DFT results

formula; system; functional; remark; quadrupolar coupling constant of ⁹¹Zr [MHz]; quadrupolar asymmetry parameter ηQ
monoclinic zirconia; C-vacancy pair (CO–VO), charge -1, spin 1/2, on the O site with 4 Zr at a mean 2.21 Å and the O site with 3 Zr at a mean 2.09 Å, about C1 symmetry, nucleus: Zr with 6 O at 2.04 to 2.28 Å, with the most spin; hybrid DFT (HSE06); not checked against measurements; -49.9; 0.69